PBEsol ΔSCF on r²SCAN+rVV10 geometries run on amorphous Al2O3 bearing 7.2 OH groups per square nanometer, B atom (bonded to 3 C, and to O of the surface) of intact adsorbed BMe3, θ = 0.90 nm⁻² (remark: not checked against measurements; one small patch, and a learned potential made the glass; the surface is metastable, as it has a lower form) finished: core-level B 1s binding-energy shift (relative to B bonded to 3 C in gaseous BMe3) = -2.12 eV